Calculated properties

Compound	Symmetry	System	Method	Work function [eV]
Co6 Pt2 Si1	Cmcm	(010) facet	r²SCAN	4.90